Calculated properties

When ordered Al0.5Ga0.5P0.5As0.25Sb0.25 (#25) is calculated with LDA (remark: doubtful), the hole effective mass m_h* harmonically averaged over directions is 0.331 m_e.